{"compound": "Si4GeSn3", "space_group": "No. 35", "system": "+1.6% biaxial strain in the (001) plane, other dimensions held", "method": "DFT (PBEsol)", "calculated band gap E_g [eV]": 0.00}
{"compound": "tetragonal PbTiO3", "system": "+2.4% biaxial strain in the (100) plane, other dimensions held", "method": "LAK", "calculated band gap E_g [eV]": 2.55}
{"compound": "KCaHfNbO6", "space_group": "No. 216", "method": "hybrid DFT (HSE06)", "calculated band gap E_g [eV]": 3.90}
{"compound": "As2AlB3N6", "space_group": "P3m1", "method": "rev-vdW-DF2", "calculated band gap E_g [eV]": 0.00}
{"compound": "CdSnO2", "space_group": "No. 99", "method": "HSE06@PBE", "calculated band gap E_g [eV]": 1.13}
{"compound": "MgZnGe2O6", "space_group": "No. 15", "system": "on the lattice of MgZnSi2O6", "method": "hybrid DFT (HSE06)", "calculated band gap E_g [eV]": 4.78}
{"compound": "Ti4CN3", "space_group": "No. 47", "system": "+4.5% biaxial strain in the (001) plane, other dimensions held", "method": "DFT (PBE)", "calculated band gap E_g [eV]": 0.00}
{"compound": "K2NaYF6", "space_group": "No. 225", "method": "HSE06@PBE", "calculated band gap E_g [eV]": 8.42}
{"compound": "MoReS2Se2", "space_group": "No. 187", "method": "hybrid DFT (HSE06)", "calculated band gap E_g [eV]": 0.00}
{"compound": "In2Pd3Ge", "space_group": "R-3m", "system": "on the lattice of Ca2Pd3Ge", "method": "DFT (LDA)", "calculated band gap E_g [eV]": 0.00}
{"compound": "Sb2PClI2", "space_group": "Pmc21", "method": "DFT (LDA)", "calculated band gap E_g [eV]": 0.36}
{"compound": "Co3Ag3In2Bi2", "space_group": "No. 25", "method": "DFT (PBE)", "calculated band gap E_g [eV]": 0.00}
{"compound": "HfZr2TiO8", "space_group": "No. 35", "method": "hybrid DFT (HSE06)", "calculated band gap E_g [eV]": 4.22}
{"compound": "YSc4GaN6", "space_group": "No. 8", "system": "on the lattice of YSc4InN6", "method": "HSE03", "calculated band gap E_g [eV]": 1.21}
{"compound": "BaSe", "space_group": "No. 194", "system": "at 0.5 GPa, started as wurtzite", "method": "GW (G0W0@LDA)", "calculated band gap E_g [eV]": 3.31, "experiment": "BaSe (Fm-3m) at ambient pressure: band gap 3.7 eV"}
{"compound": "Li2TaNbO6", "space_group": "R3", "system": "at 4 GPa", "method": "HSE06@PBE", "calculated band gap E_g [eV]": 5.62}
{"compound": "Hf2V2GeSi", "space_group": "No. 99", "method": "DFT (PBE)", "calculated band gap E_g [eV]": 0.00}
{"compound": "PbSi3", "space_group": "No. 10", "method": "revTPSS", "calculated band gap E_g [eV]": 0.00}
{"compound": "ZrCuSi2", "space_group": "No. 129", "system": "-3% biaxial strain in the (001) plane, other dimensions held", "method": "PW91", "calculated band gap E_g [eV]": 0.00}
{"compound": "Cd2SiO4", "space_group": "No. 122", "method": "DFT (PBEsol)", "calculated band gap E_g [eV]": 1.49}
{"compound": "InAlAsP", "space_group": "Pmm2", "system": "-1% uniaxial strain along [100]", "method": "PBE0@PBE", "calculated band gap E_g [eV]": 2.21}
{"compound": "Ga3V3N8", "space_group": "P-6", "system": "+2% biaxial strain in the (0001) plane, other dimensions held", "method": "DFT (PBE)", "remark": "doubtful: the gap is so narrow that the bands may be crossed or inverted", "calculated band gap E_g [eV]": 0.04}
{"compound": "BiCuSeO", "space_group": "P4/nmm", "system": "at 8 GPa", "method": "DFT (LDA)", "calculated band gap E_g [eV]": 0.44, "experiment": "BiCuSeO (ZrSiCuAs type, P4/nmm) at ambient pressure: band gap 0.8 eV (indirect)"}
{"compound": "PdNiGeSi", "space_group": "No. 31", "method": "revTPSS", "calculated band gap E_g [eV]": 0.00}